Q: What does DFT-PBEsol give for BAlP2 in R3m?
A: The formation energy is -0.2 eV/atom.

Task: estimate the WC result for cubic perovskite barium bismuth oxide (remark: doubtful: it includes the strain energy of another functional's geometry).
Answer: energy relative to the C2/m structure 31.17 meV/atom

Task: estimate the DFT-HSE06 result for MgZnTe2 in P3m1 (+2% biaxial strain in the (0001) plane, other dimensions held).
Answer: computed band gap 1.9 eV

Task: estimate the DFT-PBE result for orthorhombic ScNbN2O in Cmmm, orthorhombic.
Answer: volume 17 Å³/atom

Q: What does DFT-PBE give for TiIn in P-6m2?
A: The formation energy is 0.0 eV/atom.

Q: What does HSE06@PBE give for trigonal CdHgZn2S4 in P3m1, trigonal (at 6 GPa)?
A: The computed smallest direct gap is 1.779 eV.

Q: What does DFT-r2SCAN give for a sheet of GeSc2S4 (remark: doubtful)?
A: The ionization potential is 6.5 eV.

Task: estimate the PBEsol+D3(BJ) result for tetragonal BaPbSn2O6 in P4/mmm, tetragonal.
Answer: electron effective mass 0.23 m_e

Task: estimate the DFT-PBEsol result for MgPb in Pmma.
Answer: mean Fermi velocity 11.40 10⁵ m/s

Task: estimate the GFN1-xTB (tight binding) result for monoclinic Sn2Ge3Si3 in Cm, monoclinic (+1.6% uniaxial strain along [001]).
Answer: volume 25 Å³/atom

Task: estimate the DFT-PBEsol result for orthorhombic CoCuGe2 in Pmn21, orthorhombic (-1% biaxial strain in the (100) plane).
Answer: lattice constant a 3.523 Å, lattice constant b 5.283 Å, lattice constant c 5.750 Å, density 8.307 g/cm³, mean distance to the nearest neighbour 2.342 Å and shortest distance from Ge to its first shell of neighbours 2.321 Å

Q: What does DFT-PBE give for wurtzite indium monoarsenide (-1.5% biaxial strain in the (0001) plane)?
A: The energy relative to the unstrained cell is 5.124 meV/atom and the mean in-plane stress, positive in tension is -1.716 GPa.

Q: What does PBE+D3(BJ) give for hexagonal SbVSe4 in P63/mmc, hexagonal?
A: The density of states within about 0.4 eV of the Fermi level is 0.639 states/eV per atom, the spin polarisation near the Fermi level is 41.79 % and the largest spin moment on one atom is 1.146 μB.

Task: estimate the DFT-PBE result for cubic lanthanum gallium oxide.
Answer: formation energy -2.6 eV/atom

Task: estimate the DFT-PBEsol result for trigonal InAl2Sb3 in P3m1, trigonal (at 4.5 GPa).
Answer: change in volume -7.322 %

Q: What does DFT (LDA) give for tetragonal lead ferrotantalate in P4/mmm, tetragonal (+2.4% biaxial strain in the (001) plane, other dimensions held) (remark: not the ground state)?
A: The computed band gap is 0.0 eV.